{"compound": "Cu-Ir-In compound CuIrIn₄", "space_group": "P4/mmm", "method": "MS-PBEl", "remark": "doubtful", "energy relative to the composition-weighted average of IrIn₂ and CuIn₂ in their Fm3̄m forms [meV per atom]": -9.592}